Simulation summary

| compound | method | degree of elongation of the equilibrium particle shape | equilibrium morphology flatness | Wulff area ratio A_{hkl}/A_total for the dominant form [%] | average surface energy of the equilibrium crystal shape [J/m²] | E_f of a 5 nm nanoparticle [eV/atom] | equilibrium morphology sphericity | lab value |
|---|---|---|---|---|---|---|---|---|
| fcc Cu | r²SCAN | 1 | 1 | 52 | 1.686 | 0.152 | 0.95 | mean surface energy = 1.65 J/m² (solid-vapor) |